Computed values

When LaSc2Ge3 [C2/m, monoclinic] is calculated with r²SCAN, the density is 5.70 g/cc, the decomposition energy (negative if stable) is 90 meV per atom, the cohesion energy is 4.77 eV/atom and the DOS at EF is 0.56 per eV per atom.
We ran GGA-PBEsol on the (100) facet of ZrTaCo2 [P2_1/m, monoclinic] (no spin) and found that its surface formation energy is 2.2 J m⁻².
When Ti3W2B4C3 [P-6m2, hexagonal] is calculated with r²SCAN, the B0 is 299 GPa.
When NbWO4 [P2_1, monoclinic] is calculated with r²SCAN, the shear modulus is 117 GPa and the Young's modulus E is 307 GPa.